First-principles data

We ran ωB97M-V//ωB97X-D3(BJ) on gaseous Fe(OAc)2 (name: bis(acetato)iron) and found that its Fe-centred 3d character of the orbital holding the additional electron in the structurally rearranged anion is 51 %, its Fe-centred 4s character of the orbital holding the additional electron in the structurally rearranged anion is 45 % and its rms radius of the added electron's orbital after rearrangement of the anion is 1.5 Å.
When tetrakis(dimethylamido)hafnium adsorbed on a full inhibitor layer of ethanol (bound by EtOH + OH* → C2H5O* + H2O; 5.4 per nm²), less one molecule per cell, on amorphous Al2O3 with 7.2 OH per 100 Å² of surface (A = 1.11 nm² per cell) is calculated with transition-state theory on r2SCAN+rVV10 (remark: not checked against measurements; one patch of a glass that a learned potential made; the slab has a lower form; with estimated vibrations), the Arrhenius activation energy for molecular desorption (250 °C) is 0.76 eV, the log10 of the frequency factor for molecular desorption in s⁻¹ at 250 °C is 19.1, the lg(k_des/s⁻¹), molecular desorption, T = 150 °C is 10.0, the lg(k_des/s⁻¹), molecular desorption, T = 250 °C is 11.8 and the lg(k_des/s⁻¹), molecular desorption, T = 350 °C is 12.9.
We ran DFT (r2SCAN) on C_O-Si_Hf in monoclinic HfO2 (most stable geometry for each charge state) (remark: not checked against measurements) and found that its charge-state +3 relaxation volume, Fermi level pinned to the valence band edge is 0.0 Å3 and its relaxation volume in charge state +3 with the Fermi level at the conduction band minimum is 2.6 Å3.
When gaseous Ni(CNMe) (name: (methyl isocyanide)nickel) is calculated with ωB97M-V//ωB97X-D3(BJ) (remark: not checked against measurements; unsure, as CCSD(T) disagrees; the double hybrid and the other functionals disagree), the first vertical ionization energy is 5.97 eV.
We ran DFT (r2SCAN) on Vac_Ga-F_i in α-GaN (most stable geometry for each charge state) (remark: not checked against measurements) and found that its lowest principal value of the force dipole tensor at defect charge q = -1, Fermi level at the top of the valence band (positive when it dilates the crystal) is 5.1 eV, its middle principal elastic dipole moment at charge -1, Fermi level at VBM (sign convention: positive expands the crystal) is 8.3 eV and its elastic dipole tensor, max. principal value (q = -1, E_F at VBM, > 0 for expansion) is 11.9 eV.
We ran r2SCAN+rVV10 on GaN (wurtzite), Ca content 12.5% and Zr content 12.5% of cation sites (stress-free, Ga36Ca6Zr6N48 SQS supercell, one configuration) and found that its density (ρ) is 5.496 g/cm3, its effective polar phonon frequency normal to the c axis is 504 cm-1 and its ω_eff,∥ of the polar phonons (∥ c) is 449 cm-1.
When As on N's site in beta-Si3N4 in P63/m (6h N site, neutral, As relaxed off the site) is calculated with r2SCAN + T-matrix (remark: not checked against measurements; this method makes the pure crystal's conductivity far too high), the phonon-scattering resonance frequency f_res is 3.2 THz.
When a periodically ordered alloy containing 1 B_Ga per 8 Ga lattice sites in GaAs (gallium arsenide) in #216 (cell formula Ga7BAs8, SG F-43m, charge 0, shear plane (111), shear direction [11-2], other σ_ij = 0) is calculated with HSE06 on r2SCAN geometries (remark: not checked against measurements; a rough estimate, from a coarse k-mesh; earlier instabilities weren't tested), the estimated ideal shear strength (ISS) at the peak strain from r2SCAN is 7.09 GPa.
When Na_Mo in 2H-MoS2 is calculated with DD-RSH-CAM, the (-/0) charge transition level above the VBM is 0.13 eV and the (-/0) charge transition level below the CBM is 1.33 eV.
We ran harmonic transition-state theory on r2SCAN+rVV10//rev-vdW-DF2 on the reaction Ti(N(CH3)2)3(NH2)(Cp)* → Ti(N(CH3)2)3Cp(NH)* + H* on N/Ti-terminated TiN(100) (remark: the same calculation in rev-vdW-DF2 missed its lab check on barriers) and found that its log10 of the rate constant of the forward reaction in s⁻¹ at 200 °C is 2.6, its log10 of the rate constant of the forward reaction in s⁻¹ at 300 °C is 4.3, its log10 of the rate constant of the forward reaction in s⁻¹ at 400 °C is 5.5 and its log10 of the backward rate constant in site⁻¹ s⁻¹ at 300 °C and unit coverages is 5.8.
When the gas-phase reaction SeH(SiMe3) → Se + SiHMe3 is calculated with r2SCAN-D4//PBE0-D3(BJ) (remark: not checked against measurements), the reaction enthalpy at 298 K is 274.0 kJ/mol.
We ran PBE0-D3(BJ) on gaseous TiF and found that its broken-symmetry (BS) doublet energy referenced to the quartet is 46.9 kJ/mol.
We ran DD-PBE0 on HSE06 geometries on Ti_Zr in monoclinic ZrO2 (charge +1, spin 1/2, about C1 symmetry, nucleus: Ti with 7 O at 1.86 to 2.29 Å, part of the defect, 2.07 Å from the atom with the most spin) (remark: transition-metal guests' couplings missed their lab check; a lower, rearranged state exists; the orbital term is left out, and may be large) and found that its ⁴⁷Ti anisotropic hyperfine coupling b (A∥ = a + 2b) is -0.25 MHz.
We ran optB88-vdW//rev-vdW-DF2 on *Co(CO)3 → *Co(CO)2 + *CO on the Si-terminated (111) facet of CoSi2 (remark: this method puts whole depositions too far uphill) and found that its energy of reaction with all species adsorbed separately is -0.84 eV.
When the gas-phase dissociative ionization e⁻ + C6H5F → Ph⁺ + F + 2 e⁻ (parent molecule: fluorobenzene) is calculated with CCSD(T)//ωB97X-D3(BJ), the thermodynamic energy threshold E_thr at 0 K is 13.64 eV.
When wurtzite GaN with Y on 33.3% of the cation sites ((0001) film at +2% biaxial strain, one quasi-random Ga32Y16N48 cell, single domain) is calculated with DFT (LDA) (remark: not checked against measurements), the piezoelectric coefficient e33 is 2.29 C m⁻², the piezoelectric coefficient e31 is -0.60 C m⁻², the piezoelectric coefficient e15 is -0.25 C m⁻² and the clamped-film piezoelectric coefficient e31,f is -1.88 C m⁻².
When the gas-phase reaction CO → C + O is calculated with a collision-limit estimate on r2SCAN-D4//PBE0-D3(BJ) with Lindemann falloff (remark: not checked against measurements), the upper-limit log10 k (k in s⁻¹) at 300 °C with 100 Pa of N2 as bath gas is -89.1.
When Cr_Si in quartz (SiO2) in #154 (net spin moment: 1 μB for charge +1, 2 μB for charge 0) is calculated with DD-r2SCAN, the configuration coordinate displacement ΔQ for the +1/0 transition is 1.56 amu^½ Å and the maximum atomic displacement between charge states +1 and 0 is 0.11 Å.
We ran r2SCAN+rVV10 on Hf0.5Zr0.5O2 in the tetragonal P42/nmc structure with Cd replacing 6.25% of the cations, charge-balanced by vacancies on 3.12% of the O sites (stress-free, Hf15Zr15Cd2O62 SQS supercell, one configuration) (remark: the tetragonal cell is distorted, and is tetragonal only on average) and found that its average effective coordination number of O is 3.5 and its mean bond length of oxygen atoms is 2.148 Å.
When dissociation of adsorbed cyclo[CH(SiH3)CHCHCHCH] into adsorbed Cp and adsorbed SiH3 on Si-terminated C54-TiSi2(111) is calculated with harmonic transition-state theory on RPBE//rev-vdW-DF2 (remark: the reactant is unbound in this method, so this means little), the log10 of the rate constant of the forward reaction in s⁻¹ at 200 °C is 6.7, the log10 of the rate constant of the forward reaction in s⁻¹ at 300 °C is 7.6 and the log10 of the rate constant of the forward reaction in s⁻¹ at 400 °C is 8.3.
When wurtzite Al0.83Sc0.17N with Y on 16.7% of the cation sites (stress-free, one quasi-random Al32Sc8Y8N48 cell) is calculated with r2SCAN+rVV10, the c-axis longitudinal acoustic velocity with piezoelectric stiffening is 8.45 km s⁻¹.
We ran DFT (r2SCAN) on (111) cleavage with Sn replacing Cu atoms at the fracture plane in cubic Cu in #225 (Sn coverage 4.52 atoms nm⁻² or 1 per 4 primitive 1×1 cells, no net cell charge, cleavage through a 2.06 Å interlayer gap, Sn on the relaxed free surface after separation) and found that its partial charge on tin from Bader analysis is 0.27 e, its shortest tin-copper distance is 2.609 Å and its z(Sn) − z(topmost host atom) is 0.65 Å.
We ran HSE06 on r2SCAN geometries on an In atom (bonded to 5 O; 2.83 Å from the defect) at interstitial H (charge -1; as H on metal; nearest metals Zn at 1.7 Å, In at 1.9 Å, In at 2.8 Å, Zn at 3.0 Å and Zn at 3.2 Å) in amorphous In-Ga-Zn oxide (In:Ga:Zn = 3:1:2) (remark: such values missed their lab check, which had only other elements; a learned potential made the glass; usually not the lowest form at this charge; includes a lasting rearrangement of the glass; the sign means little, as η is near 1) and found that its ¹¹⁵In C_Q is 132 MHz.
When the Σ5 (430)/(100)[001] asymmetric tilt grain boundary in diamond-cubic Si is calculated with hybrid DFT (HSE06) (remark: from thin grains and few k-points, so it can be tenths of an eV off), the calculated bandgap is 1.29 eV, the highest occupied level vs. bulk VBM is -0.10 eV and the lowest unoccupied level relative to the bulk CBM is 0.08 eV.
When the aqueous conversion of [Ta(O2)2(OH)(H2O)3] (distorted dodecahedral, singlet, ligand bound by 4 O) to [Ta(HO2)(O2)(OH)2(H2O)] (pentagonal bipyramidal, singlet, ligand bound by 3 O and 1 OH, protonated at coordinated O) (balanced by liquid water; ligand, in any protonation state: peroxide) is calculated with r2SCAN-D4/SMD//B3LYP-D4 with no outer waters (remark: not checked against measurements), the change in standard Gibbs free energy at 25 °C is 2.3 kJ/mol.
We ran PBE0-D3(BJ)//ωB97X-D3(BJ) on the RhCl(PF3)···CH3CH2I precursor complex on the gas-phase oxidative-addition pathway to Rh(C2H5)ClI(PF3) (triplet multiplicity) (remark: not checked against measurements) and found that its H − H(separated reactants) at 298 K is -78.5 kJ/mol.
We ran transition-state theory with Eckart tunneling on PBE0-D3(BJ)//ωB97X-D3(BJ) on the gas-phase silylation Ru(EtCp)2 + SiH4 → Ru(EtCp)(SiH3) + EtCpH (EtCpH: 1-ethylcyclopentadiene) (remark: not checked against measurements; in ωB97M-V at 300 °C it's limited by the products' separation, so only an upper bound) and found that its log10 k_HPL at 100 °C (k in cm³/molecule/s) is -46.4, its log10 k_HPL at 200 °C (k in cm³/molecule/s) is -37.8, its log10 k_HPL at 300 °C (k in cm³/molecule/s) is -32.2 and its log10 k_HPL at 400 °C (k in cm³/molecule/s) is -28.2.
We ran RPBE//r2SCAN+rVV10 on the reaction ZrBr4* → Zr vacancy + ZrBr4(g) at a top Zr atom (originally bonded to already come out onto the surface, 6.4 Å from its site, and has 6 F) on fluorinated monoclinic ZrO2(-111), with 18.0 F per nm² (in a rebuilt form of the surface, 1.33 nm² cell) (remark: not checked against measurements; a state may be metastable; includes a rearrangement of the surface; the surface has many rebuilt forms, and lower ones may exist; the surface is metastable, as it has a lower form) and found that its desorption energy of the volatile etch product is 0.10 eV.
We ran transition-state theory on HSE06-D3(BJ)//r2SCAN+rVV10 on the reaction RuCpEt(CO)2 → Ru(C5H5)Et(CO)* + CO (RuCpEt(CO)2 = dicarbonyl(cyclopentadienyl)(ethyl)ruthenium) on amorphous Ta2O5 with 4.7 OH per nm² (1.27 nm² cell, gas at 10 Pa) (remark: r2SCAN+rVV10 missed its lab check on sticking probabilities; one patch of a glass that a learned potential made; the saddle may be that of another motion; the slab has a lower form; with estimated vibrations) and found that its log10 of the first-order rate constant for reaction of the adsorbed species, in s⁻¹, at 250 °C is -7.9.
We ran r2SCAN + harmonic transition-state theory on interstitial hydrogen (H_i) diffusion in hexagonal VN (vanadium nitride) in #187 (without tunneling correction, parallel to [001] (fastest direction), H2 pressure of 1 bar, dilute-solution approximation, ignoring compound precipitation) (remark: not checked against measurements) and found that its log10 permeability in atoms/(m·s) at 100 °C is -5.6, its log10 permeability in atoms/(m·s) at 400 °C is 5.7 and its log10 permeability in atoms/(m·s) at 800 °C is 11.0.
When amorphous Al8Mo3 (melt-quenched) is calculated with DFT (PBEsol) (remark: a learned potential made the glass), the typical distance from each Mo atom to its closest Mo neighbor is 2.74 Å, the typical interatomic distance from molybdenum to the closest aluminum is 2.59 Å and the typical distance from each Al atom to its closest Al neighbor is 2.62 Å.
When tetragonal CaCu2P2 (calcium copper phosphide) in #139 (crystal structure from r2SCAN) is calculated with PBEsol + Boltzmann transport with a constant mean free path (remark: the same calculation in r2SCAN missed its lab check; the mean Hall coefficient's sign depends on the scattering that is assumed), the weak-field ordinary Hall coefficient at 295 K with the magnetic field along the a axis is -3.57 ×10⁻¹⁰ m³/C, the low-field ordinary Hall coefficient R_H at 295 K for B ∥ c is -5.85 ×10⁻¹⁰ m³/C and the directionally averaged low-field Hall coefficient R_0 at T = 295 K is -4.33 ×10⁻¹⁰ m³/C.